Calculated properties

| compound | space group | system | method | lowest zone-centre optic mode frequency (negative when imaginary) [cm⁻¹] |
|---|---|---|---|---|
| FePdCu<sub>2</sub> | P4mm | under uniaxial strain of +2% in the [100] direction, other dimensions fixed | MACE-MPA-0 (machine-learned potential) | 103.1 |